SCAN gives a Fe atom occupying a Mn lattice site in CaMnF6 (space group Fm-3m, cubic) (1-in-4 replacement) (remark: doubtful: the run may have ended in a false, metastable or unconverged electronic or spin state) a net spin moment of the cell of 11 μB and a largest spin moment on one atom of 2.683 μB.
r2SCAN predicts that a Ge atom occupying a Ga lattice site (site 3 of 5) in Ga5Al2P3Sb4 (space group Cm, monoclinic) (1-in-15 replacement) (remark: doubtful) has a net spin moment of the cell of 0.375 μB and a largest spin moment on one atom of 0.046 μB.
AM05 predicts that PtNi2B (space group Cmcm, orthorhombic) (remark: doubtful: it includes the strain energy of another functional's geometry) has a formation energy of -0.3 eV per atom.
MACE-MPA-0 (machine-learned potential) predicts that NbCo3 (space group Fmmm, orthorhombic) has a volume of 12 Å³ per atom.